{"formula": "Ni2RbB2", "sg": "Cmcm", "xc": "DFT-r2SCAN", "magnetic moment [μB/atom]": 0.00}
{"formula": "CuYCa2S4", "sg": "Pnma", "xc": "DFT-r2SCAN", "mean atomic volume [Å³ per atom]": 22.5}
{"formula": "Ti4C3N", "sg": "Pm-3m", "case": "neutral C vacancy (V_C)", "xc": "r²SCAN with the RPA's correction", "C vacancy formation energy with RPA correction [eV]": 0.77}
{"formula": "Ti3GaTl9O12", "sg": "P1", "xc": "DFT-r2SCAN", "formation energy per atom [eV per atom]": -1.81}
{"formula": "bismuth arsenate", "sg": "P2_1/m", "case": "(100) face", "xc": "r²SCAN+D4", "surface energy σ [J/m^2]": 0.53}
{"formula": "Zr3Sc5La2C2N8", "sg": "Cm", "case": "(100) face", "xc": "DFT-r2SCAN", "surface energy σ [J/m^2]": 0.46}
{"formula": "LiCsO", "sg": "P4/nmm", "xc": "rev-vdW-DF2", "magnetic moment [μB/atom]": 0.00}
{"formula": "Mg4Y4ON2Se5BrF", "sg": "P-1", "case": "(10-2) face", "xc": "r²SCAN+rVV10", "surface energy σ [J/m^2]": 0.85}